VO2 (Pnma, no. 62) | WC | largest spin moment on one atom 1.005 μB
MnGeO2 (Cmc21, no. 36) | rev-vdW-DF2 | largest spin moment on one atom 4.114 μB